Computed values

Ce$_{2}$Zn$_{5}$Pb (space group Cmcm) | r2SCAN | real permittivity ε′ at 633 nm -0.95 | ε$_{2}$ at 633 nm 20
Zr6IrAs2 (space group P-62m) | r2SCAN | real permittivity ε′ at 633 nm -2.1 | ε$_{2}$ at 633 nm 22
Y$_{3}$SeS$_{2}$ (space group Immm) | r2SCAN | real permittivity ε′ at 633 nm -7.0 | ε$_{2}$ at 633 nm 2.2
Mg4As3 (space group I-43d) | r2SCAN | real permittivity ε′ at 633 nm 7.3 | ε$_{2}$ at 633 nm 2.5
ZrCoCuAl (space group F-43m) | r2SCAN | real permittivity ε′ at 633 nm 1.8 | ε$_{2}$ at 633 nm 15
Ag$_{4}$Au$_{3}$Zn (space group C2/m) | r2SCAN | real permittivity ε′ at 633 nm -18 | ε$_{2}$ at 633 nm 5.5
ScRuPtIn (space group F$\bar{4}$3m) | r2SCAN | real permittivity ε′ at 633 nm 2.5 | ε$_{2}$ at 633 nm 16
CaNi$_{4}$Ir (space group Cmmm) | r2SCAN | real permittivity ε′ at 633 nm -7.8 | ε$_{2}$ at 633 nm 27
CaNiZn$_{2}$ (space group Cmcm) | r2SCAN | real permittivity ε′ at 633 nm -8.7 | ε$_{2}$ at 633 nm 13
SrCuZn$_{2}$Ga (space group Imm2) | r2SCAN | real permittivity ε′ at 633 nm -15 | ε$_{2}$ at 633 nm 20
LaPdGaN (space group P4/nmm) | r2SCAN | real permittivity ε′ at 633 nm 1.9 | ε$_{2}$ at 633 nm 5.2
FeNi$_{5}$Pt$_{2}$ (space group I4/mmm) | r2SCAN | real permittivity ε′ at 633 nm -17 | ε$_{2}$ at 633 nm 28
Ni$_{12}$GaAs$_{3}$ (space group P4/mmm) | r2SCAN | real permittivity ε′ at 633 nm -16 | ε$_{2}$ at 633 nm 26
Zr$_{5}$BSb$_{3}$ (space group P6$_{3}$/mcm) | r2SCAN | real permittivity ε′ at 633 nm 1.8 | ε$_{2}$ at 633 nm 21
Mg$_{3}$Sb (space group Pm$\bar{3}$m) | r2SCAN | real permittivity ε′ at 633 nm -12 | ε$_{2}$ at 633 nm 12
Li2Mg2NiIrSn2 (space group P-4m2) | r2SCAN | real permittivity ε′ at 633 nm -1.6 | ε$_{2}$ at 633 nm 8.9